Cs3OI [Pm-3m] was studied in LC-ωPBE, where its computed smallest direct gap equals 6.556 eV.

Within WC, Pb5SSe4 [I4/mmm] (remark: doubtful: the gap is so narrow that the bands may be inverted) is found to have a hole mass (harmonic mean over directions) of 0.114 m_e.

Within evGW0@r²SCAN, NaCuF$_2$ [R$\bar{3}$m] is found to have a computed band gap of 4.53 eV.

HgBe4STe4 [R3m] was studied in r²SCAN+D3(BJ), where its formation energy equals -0.40 eV/atom.

Within DFT-HSE06, WAu$_3$ [P4/nmm] is found to have a computed band gap of 0.00 eV.

Au$_2$AgAl [P4/mmm] was studied in DFT-r2SCAN, where its density equals 13.16 g/cm³, its mean distance to the nearest neighbour equals 2.739 Å, its lattice constant a equals 3.110 Å, its lattice constant c equals 6.900 Å and its mean distance from the Al site to its 12 nearest neighbours equals 2.822 Å.

BiCu2Sn4 [R-3m] was studied in SevenNet-0 (machine-learned potential), where its lowest optical phonon at the zone centre (negative if imaginary) equals 29.48 cm⁻¹.

Within optB86b-vdW, Ba$_2$SrRuSe$_6$ [I4/m] is found to have a density of states within about 0.2 eV of the Fermi level of 0.669 states/eV per atom, a spin polarisation near the Fermi level of -26.32 % and a largest spin moment on one atom of 0.394 μB.

Nb$_4$Cr [R$\bar{3}$m] was studied in DFT-PBEsol, where its lowest optical phonon at the zone centre (negative if imaginary) equals 167.6 cm⁻¹.

MgPt$_6$Ga [P4/mmm] was studied in MACE-MPA-0 (machine-learned potential), where its bulk modulus equals 189 GPa.

CaTiN2 [Pmmn] was studied in RS-DDH, where its computed band gap equals 1.45 eV.

Hf2TaNbN4 [P3m1] was studied in DFT-PBEsol, where its elastic constant C33 equals 570.0 GPa, its elastic constant C44 equals 145.6 GPa, its Poisson's ratio (Hill average) equals 0.268, its longitudinal speed of sound in a polycrystal equals 6.428 km/s, its transverse speed of sound in a polycrystal equals 3.620 km/s and its elastic Debye temperature equals 540.8 K.